{"formula": "threefold-coordinated C atom (Si_3≡C•) near the interface of SiO₂ on polar 4H-SiC faces", "case": "0.8 Å into the 4H-SiC from interface 2, the C face, (000-1), of 4H-SiC against SiO2, total charge +1, reaction: C-H → bare C + H on a nearby anion", "xc": "HSE06", "remark": "one path at one site in one model; the products have a lower arrangement; this method missed its lab check", "energy of the final state relative to the neutral passivated site alone and a hole at the valence edge of 4H-SiC [eV]": 1.68}